formula & symmetry & system & method & remark & result & observed \\
\hline
Ba2Sr2Zn & No. 139 & - & PET-MAD-S 1.6 (machine-learned potential) & without LO-TO splitting & highest phonon wavenumber at q = 0 (without LO–TO splitting) 98 cm^-1 & - \\
NaCl & R3m & +3% biaxial strain in the (11-20) plane, other dimensions held & PBEsol+D3 & - & computed Eg (direct) 4.821 eV & unstrained NaCl (Fm-3m): band gap = 8.72 eV (from Wannier series limit, n=1 and 2 lines, optical exciton series) \\
SnHgSe2 & No. 123 & - & PET-OMAD-S (machine-learned potential) & - & min. optical phonon freq. at Γ (imag. as negative) 30.48 cm^-1 & - \\
Ba3SrSi2O8 & Amm2 & - & DFT-HSE06 & - & computed electronic band gap 4.86 eV & - \\